Computed values

CrMoN₂ (101̄0) surface in P6₃/mmc, film 12.0 angstroms in thickness / DFT (PBE) (remark: doubtful) / E_surf 2.0 J m-2
Al₂PAs (112̄0) surface in R3m, film 7.9 angstroms in thickness / RPBE (remark: doubtful: it includes the strain energy of another functional's geometry) / E_surf 0.7 J m-2
InGaBi₂ (001) surface in P4₂/nmc, film 19.7 angstroms in thickness / SevenNet-l3i5 (machine-learned potential) / E_surf 0.1 J m-2
fcc copper (110) surface, film 3.8 angstroms in thickness / PBE+D3(BJ) (remark: doubtful: it includes the strain energy of another functional's geometry) / E_surf 2.4 J m-2 [measured: Cu (Fm-3m): mean surface energy = 1.72 J/m² (at melting point)]